Simulation summary

crystal  system  functional  remark  harmonic vibrational frequency (intensity-weighted average) [cm^-1]  ν_anh (Morse estimate) [cm^-1]  harmonic wavenumber after deuteration (H → D) [cm^-1]
α-cristobalite SiO2(101) with 4.9 single silanols per nm²  band of the C-H stretch of CH bonded to two C and Ru (4 modes per cell) at the reacting site before the step O-Ru(EtCp)* + N2H4 → O-Ru(NHNH2)* + EtCpH (earlier: Ru(EtCp)(dmpd) binds at O-H and loses dmpd as Hdmpd; dmpd = 2,4-dimethylpentadienyl), 1.6 nm² cell  r2SCAN+rVV10  such values missed their lab check in r2SCAN+rVV10  3208  3080  2377